DFT results

Within r2SCAN, the (11-20) surface plane of Sr3Ru(CN)3 [P63/m] (top layer N, then Sr (out of SrC), N, C (out of SrC), Sr and C) is found to have an outward relaxation of surface N atoms relative to the slab center of -0.05 angstrom.